Simulation summary

r2SCAN+D3(BJ) run on ordered Hf₀.₂₅Zr₀.₇₅Se₂ [R3̄m], two-dimensional (2D) nanosheet, 1-layer-thick film finished: hole eff. mass (directional harmonic avg.) = 0.198 m_e